DFT (PBEsol) run on Sn2Si3Ge [P21] (remark: doubtful: the cell and its end members may not have kept one structure) finished: enthalpy of mixing ΔH_mix from the P21 end members SiGe and SnSi = 0.954 meV per atom